Within HISS, Zn7S4Te3 (R3m) is found to have a computed direct band gap of 1.488 eV.